{"formula": "Co-Ga-Al compound Co3GaAl3", "sg": "R-3m, no. 166", "xc": "GGA-PBEsol", "magnetization M [Bohr magnetons per atom]": 0.1}
{"formula": "FeCu4Se3S", "sg": "Cm, no. 8", "xc": "HSE06 hybrid DFT", "magnetization M [Bohr magnetons per atom]": 0.4}
{"formula": "K2V2H3FCl4", "sg": "Fmmm, no. 69", "xc": "r2SCAN meta-GGA", "magnetization M [Bohr magnetons per atom]": 0.3}
{"formula": "Ir-Co-Ga compound Ir6CoGa5", "sg": "Immm, no. 71", "case": "(001) surface, film 12.7 angstroms in thickness", "xc": "DFT-LDA", "magnetization M [Bohr magnetons per atom]": 0.2}